Simulation summary

formula	symmetry	theory	remark	electron effective mass [electron masses]	experiment
Sn3Se4TeS	Cm	r2SCAN+rVV10+SOC	doubtful	0.32	-
Ag$_{2}$SbAlSe$_{4}$	I$\bar{4}$	r2SCAN+D3(BJ)-ATM	-	0.71	-
BeZn2STeSe	C2, No. 5	r2SCAN+D3(BJ)	-	0.21	-
SrZnSO$_{5}$	C2/c	EV93	-	0.38	-
CuAu-ordered copper gallium sulfide	-	OFR2	-	0.14	CuGaS2 (I-42d): electron mass = 0.13 m_e (phase-shift-difference)
SrInGeH	P3m1	r²SCAN	-	0.26	-
AgGaGeSe$_{4}$	I$\bar{4}$	PBEsol	-	0.13	-
Rb$_{2}$MgI$_{2}$Cl$_{2}$	I4/mmm	AK13	-	0.73	-